Computed values

Compound, Symmetry, System, Theory, Remark, top zone-centre optical mode [1/cm]
Hg3ZnS4, "Amm2, #38", at p = 2 GPa, r2SCAN, without LO-TO splitting, 317